Simulation summary

r2SCAN gives Ti5Co2 in C2/c an optical dielectric constant (real part, 633 nm) of 5.0 and an imaginary part of the dielectric function at 633 nm of 26. r2SCAN predicts that Ti6ZnAs2 in P-62m has an optical dielectric constant (real part, 633 nm) of -0.68 and an imaginary part of the dielectric function at 633 nm of 21. r2SCAN predicts that Ti3TaRh4 in Pmma has an optical dielectric constant (real part, 633 nm) of -1.1 and an imaginary part of the dielectric function at 633 nm of 22. r2SCAN gives Li2Mn2As2H in I4/mmm an optical dielectric constant (real part, 633 nm) of 2.8 and an imaginary part of the dielectric function at 633 nm of 7.5. r2SCAN predicts that BaLaAuSi3 in Fmmm has an optical dielectric constant (real part, 633 nm) of 9.7 and an imaginary part of the dielectric function at 633 nm of 18. r2SCAN gives Ba2MgPd4Ge3 in P-4m2 an optical dielectric constant (real part, 633 nm) of -5.7 and an imaginary part of the dielectric function at 633 nm of 10. r2SCAN gives TbRh3B2 in P6/mmm an optical dielectric constant (real part, 633 nm) of -3.1 and an imaginary part of the dielectric function at 633 nm of 16. r2SCAN gives Ni2GeSi in P21/m an optical dielectric constant (real part, 633 nm) of 5.3 and an imaginary part of the dielectric function at 633 nm of 24. r2SCAN predicts that Fe9ZnGe2 in I4/mmm has an optical dielectric constant (real part, 633 nm) of -3.5 and an imaginary part of the dielectric function at 633 nm of 19. r2SCAN predicts that AuSnAs2 in C2/m has an optical dielectric constant (real part, 633 nm) of -7.1 and an imaginary part of the dielectric function at 633 nm of 22. r2SCAN predicts that Y4InGaO in Cmcm has an optical dielectric constant (real part, 633 nm) of -1.8 and an imaginary part of the dielectric function at 633 nm of 15. r2SCAN predicts that TaRh2Cu in Fm-3m has an optical dielectric constant (real part, 633 nm) of 5.1 and an imaginary part of the dielectric function at 633 nm of 12.